Pr3SbSe3 (R3c), pair: Sb Se
functional: PET-OMat, in a cluster expansion on structures that the potential relaxed and DFT didn't
antisite fraction at 1000 K from an MLIP-based cluster expansion: 75 %
E_ord (MLIP-CE): 3 meV atom⁻¹

Si2ON2 (Ima2), pair: N O
functional: PET-MAD, in a cluster expansion on structures that the potential relaxed and DFT didn't
antisite fraction at 1000 K from an MLIP-based cluster expansion: 0.0 %
E_ord (MLIP-CE): 275 meV atom⁻¹